Calculated properties

Li$_{2}$MgTiO$_{4}$ (lithium magnesium titanium oxide) (Pc) / r2SCAN / static ε$_{r}$: 7; vs expt.: Li2MgTiO4 (rock salt structure, Fm-3m): static permittivity = 17.25 (ceramic, at about 9.86 GHz, sintered at 1360 C)
Mn$_{5}$Ti$_{3}$GeO$_{18}$ (Cm) / r2SCAN / calculated bandgap: 1.9 eV
Hf$_{2}$TaAl intermetallic (Cmcm), (221) slab / r2SCAN / electron work function: 4.2 eV
Bi$_{4}$Ta$_{2}$O$_{11}$ (bismuth tantalum oxide) (P$\bar{1}$) / HSE06 / enthalpy of formation: -1.9 eV/atom
La4BiPdSe3 (R3m) / r²SCAN+rVV10, for the best-conducting or the mean polarisation (remark: above a zero of ε1 at 1.52 eV that is too damped to count) / lowest plasmon energy (best-conducting or mean polarization): 11.63 eV
Pr$_{2}$MgNiO$_{6}$ (praseodymium magnesium nickel oxide) (P2$_{1}$/c) / PBEsol / ρ: 6.86 g/cm³
MgGa$_{2}$S$_{4}$ (magnesium gallium sulfide) (R$\bar{3}$m) / r2SCAN / calculated Kane parameter E$_{p}$ for the transition across the lowest direct bandgap: 0.62 eV
In$_{5}$Se$_{2}$S$_{4}$ (R$\bar{3}$m) / r2SCAN / G-modulus: 13 GPa / Young's modulus E: 35 GPa
Li2Ca3NiO6 (C2/m) / r2SCAN / magnetic moment: 0.0 Bohr magnetons per atom
Ba$_{2}$Hf$_{2}$Ge$_{3}$O$_{12}$ (P2$_{1}$2$_{1}$2$_{1}$) / r2SCAN / ρ: 6.19 g/cm³ / energy above the convex hull of competing phases: 19 meV/atom / cohesive energy (E$_{coh}$): 6.08 eV/atom
Fe$_{2}$WO$_{5}$ (iron tungsten oxide) (Cc) / r²SCAN+U / magnetic moment: 0.0 Bohr magnetons per atom
TiFeRuSi (titanium iron ruthenium silicide) (P4/nmm), (112) slab, nonmagnetic calculation / r2SCAN / surface formation energy: 2.8 J/m²
LiFe$_{2}$GaRh$_{2}$O$_{8}$ (P2$_{1}$2$_{1}$2$_{1}$) / r²SCAN+U / bulk modulus B: 185 GPa
MgFe3Al2Si2N8 (P-4) / r2SCAN / cell volume per atom: 11 Å^3/atom
AuPO4 (C2/c) / r2SCAN / enthalpy of formation: -1.4 eV/atom
VW intermetallic (Cmmm), (041) slab / PBEsol / electron work function: 4.0 eV
Cd4Sb3As (P21) / HSE06 / calculated smallest valence-to-conduction band separation at the same k-point: 0.77 eV
BaCuTeF (P4/nmm) / r²SCAN+rVV10 / enthalpy of formation: -2.2 eV/atom
VRh$_{3}$ intermetallic (Pm$\bar{3}$m), (221) slab / r2SCAN / electron work function: 4.6 eV
V$_{2}$Mo$_{2}$Fe$_{2}$Si$_{5}$ (vanadium molybdenum iron silicide) (Ibam) / r2SCAN / pressure coefficient of the highest zone-center phonon frequency: 4.98 cm⁻¹ per GPa / mode Grüneisen parameter of the highest-frequency zone-center phonon: 1.89 / dω/dP of the highest Raman-active mode: 4.98 cm⁻¹ per GPa / minimum Grüneisen parameter of zone-center modes above 50 cm⁻¹: 1.10 / hydrostatic bulk modulus: 203 GPa / highest Γ-point phonon frequency without LO–TO splitting: 534 1/cm
ordered Cs$_{0.5}$Rb$_{0.5}$Bi (P2$_{1}$2$_{1}$2$_{1}$) / r²SCAN, harmonic / min ω$_{opt}$(Γ) (r2SCAN, < 0 if imaginary): 17 1/cm / largest vibrational wavenumber at the Brillouin-zone centre (r2SCAN, LO shift omitted): 107 1/cm / lowest r2SCAN phonon frequency at zone-boundary points q = G/2 (negative if imaginary): 11 1/cm / frequency of the most unstable phonon mode from r2SCAN (negative, or 0 if all modes are stable): 0 1/cm / highest phonon frequency calculated with r2SCAN: 110 1/cm / first moment of the normalized r2SCAN phonon density of states: 58 1/cm
InSnGeAs (R3m), (11$\bar{2}$3) slab / r²SCAN+rVV10 / surface formation energy: 0.9 J/m²
Lu$_{3}$As$_{2}$Se (I4/mmm) / r²SCAN+rVV10 / enthalpy of formation: -1.8 eV/atom
chalcopyrite ZnSnN$_{2}$ / HSE06 / calculated smallest valence-to-conduction band separation at the same k-point: 1.18 eV
ZrSiO (P4/nmm) / r2SCAN / calculated bandgap: 0.0 eV
NaPd$_{2}$PtO$_{6}$ (sodium palladium platinum oxide) (Cmmm) / r2SCAN / cell volume per atom: 11 Å^3/atom
ZnAu2O4 (C2/m), temperature: 900, bands: hse06, carriers: electrons, doping: 19 / r²SCAN's bands fitted to HSE06's (with spin-orbit coupling) / bandgap of the input band structure (HSE06 with SOC): 2.45 eV
Zn$_{4}$Ta$_{2}$O$_{9}$ (zinc tantalum oxide) (P$\bar{3}$c1) / r2SCAN / clamped-ion permittivity ε$_{∞}$ computed with the r2SCAN functional: 4.48
CuHgCdInS$_{4}$ (I$\bar{4}$) / r²SCAN+rVV10 / bulk modulus B: 69 GPa
Rb$_{2}$WO$_{2}$F$_{4}$ (P2$_{1}$/m) / HSE06 / calculated smallest valence-to-conduction band separation at the same k-point: 5.86 eV / bandgap calculated with spin–orbit coupling (SOC): 5.73 eV
pyrite-type ZnSe$_{2}$ (Pa$\bar{3}$), (100) slab / r²SCAN+rVV10 / ionization potential (IP): 5.2 eV
Nb$_{3}$Ag intermetallic (Cmmm), spin-orbit: if heavy / r2SCAN / ω$_{log}$ (r2SCAN, with any SOC correction): 16.2 meV / clean-limit λ$_{L}$ (r2SCAN, SOC-corrected where applicable): 42 nm / clean-limit coherence length (r2SCAN, with any SOC correction): 499 nm / relative spread of the superconducting gap over the Fermi surface (r2SCAN, with any SOC correction): 65 % / r2SCAN λ⟨ω²⟩ with spin-orbit correction where applied: 171 meV²